compound & symmetry & case & functional & remark & result \\
\hline
hcp cadmium & - & +2% (0001) biaxial strain, out-of-plane dimension fixed & AM05 & - & density of states within about 0.2 eV of the Fermi level 0.282 states/eV per atom \\
ScPb2NbO6 & Pmm2 & - & PBEsol & - & lowest optical phonon at the zone centre (negative if imaginary) -105.5 cm⁻¹; mean electronic relative permittivity 6.559; long-wavelength refractive index (mean over directions) 2.561 \\
ordered Hf0.5Ti0.5S2 & #10 & +1.5% shear deformation between [010] and [001] & PBE+D3(BJ) & - & mean distance to the nearest neighbour 2.445 Å; shortest distance from S to its first shell of neighbours 2.433 Å; longest distance from S to its first shell of neighbours 2.521 Å \\
ordered Sn0.25Si0.75O2 & #160 & at 2.5 GPa & LDA & - & volume 18.9 Å³ per atom \\
indium monotelluride & #194 & - & MACE-MPA-0+D3(BJ) (machine-learned potential) & without LO-TO splitting & highest zone-center phonon 197 cm⁻¹ \\
sodium cobalt tin oxide (Na2CoSnO4) & #12 & (001)-plane biaxial strain: -2% & PET-OMat-S (machine-learned potential) & - & energy relative to the unstrained cell 5.898 meV/atom; mean in-plane stress, positive in tension -4.184 GPa \\
lead magnesium sulfide (Pb2MgS3) & #164 & - & PBE & doubtful: the gap is so narrow that the bands may be inverted & hole mass (harmonic mean over directions) 0.213 m_e \\
PtCo3Ge2Si2 & #6 & at 12 GPa & PBEsol & doubtful: the average over energy may be far from the value at the Fermi level itself, and can even change the other way & density of states within about 0.2 eV of the Fermi level 0.354 states/eV per atom \\